Q: What does r2SCAN+D3(BJ) give for ZrSe2Br2 (P-1)?
A: The lattice constant a is 6.799 Å, the lattice constant b is 7.091 Å and the lattice constant c is 7.333 Å.

Task: estimate the r²SCAN result for substitutional Au (AuAl) in hcp aluminium (1 out of 36).
Answer: lattice constant a 2.808 Å, lattice constant c 4.682 Å, mean distance from the doped site to its 12 nearest neighbours 2.837 Å and change in volume per atom 0.081 %

Q: What does r²SCAN give for TaRu (#65)?
A: The lattice constant a is 6.113 Å, the lattice constant b is 6.793 Å, the lattice constant c is 3.029 Å, the density is 14.89 g/cm³, the mean distance to the nearest neighbour is 2.702 Å and the shortest distance between two atoms is 2.702 Å.
Experiment gives TaRu (L1_0, P4/mmm) a density of 14.83 g/cm³.

Task: estimate the r²SCAN result for Pb incorporated on the In sublattice (PbIn) in ordered In₀.₅Al₀.₅P (#115) (with 12.5% lead).
Answer: lattice constant a 4.025 Å, lattice constant c 5.733 Å, mean distance from the doped site to its 4 nearest neighbours 2.695 Å and change in volume per atom 1.323 %

Q: What does r²SCAN give for Al₂B₄N₅As (#8)?
A: The lattice constant a is 15.01 Å, the lattice constant b is 2.881 Å and the lattice constant c is 5.013 Å.

Task: estimate the r²SCAN result for Fe incorporated on the Si sublattice (FeSi) in SiO₂ (silicon(IV) oxide) (#122) (with 6.25% iron).
Answer: lattice constant a 4.984 Å, lattice constant c 7.222 Å, mean distance from the doped site to its 4 nearest neighbours 1.771 Å and change in volume per atom 0.238 %

Task: estimate the r²SCAN result for Cu incorporated on the Zn sublattice (CuZn) (site 2 of 2) in Zr₄NiZn₃ (#123) (1 out of 12).
Answer: lattice constant a 3.276 Å, lattice constant c 13.23 Å, mean distance from the doped site to its 8 nearest neighbours 2.842 Å and change in volume per atom -0.378 %

Task: estimate the r²SCAN result for Ag₃Cu₄ (#69).
Answer: lattice constant a 4.028 Å, lattice constant b 4.033 Å, lattice constant c 24.12 Å, density 9.793 g/cm³, mean distance to the nearest neighbour 2.586 Å and mean distance from Cu to its 8 nearest neighbours 2.523 Å

Task: estimate the r²SCAN result for Sn incorporated on the Sc sublattice (SnSc) (site 3 of 4) in YSc₄AlN₆ (#156) (with 8.33% tin).
Answer: lattice constant a 3.183 Å, lattice constant c 15.59 Å, mean distance from the doped site to its 6 nearest neighbours 2.242 Å and change in volume per atom 0.052 %

Q: What does r²SCAN give for P incorporated on the As sublattice (PAs) in lautite (CuAsS) (1 out of 16)?
A: The lattice constant a is 11.32 Å, the lattice constant b is 3.759 Å, the lattice constant c is 5.399 Å, the mean distance from the doped site to its 4 nearest neighbours is 2.298 Å and the change in volume per atom is -0.631 %.

Q: What does r²SCAN give for La6AsP2Te3 (P-1)?
A: The lattice constant a is 4.397 Å, the lattice constant b is 9.023 Å and the lattice constant c is 10.04 Å.

Task: estimate the r²SCAN result for Pb incorporated on the Bi sublattice (PbBi) in FeBi₂HfO₆ (#14) (1 out of 8).
Answer: lattice constant a 5.601 Å, lattice constant b 5.900 Å, lattice constant c 9.657 Å, mean distance from the doped site to its 3 nearest neighbours 2.473 Å and change in volume per atom 0.029 %